DFT results

## hydroxylated monoclinic HfO2(-111) slab carrying 2.3 bridging and 2.3 terminal OH groups per square nanometer, band of the bend of OH bonded to two Hf (the 3rd highest in wavenumber of 5 such; 2 modes per cell) at the reacting site after the step O-H* + TiCl4 → O-TiCl3* + HCl, in-plane cell area of 1.3 nm²
DFT-PBEsol results
remark: not checked against measurements; the product may have lower forms
out-of-plane IR intensity per cell: 13 km/mol

## reaction HCOOH* → HCO* + OH* on Rh(111) precovered with 1.3 acac per nm², 1.57 nm² cell, acac: acetylacetonate
harmonic transition-state theory on RPBE//rev-vdW-DF2 results
remark: the barrier may be too high, as the path starts above the reactants' lowest state; any barrier to entering the layer is left out
log10 γ (reaction probability per gas-phase collision with the surface, no blocking by the layer, 300 °C): -11.0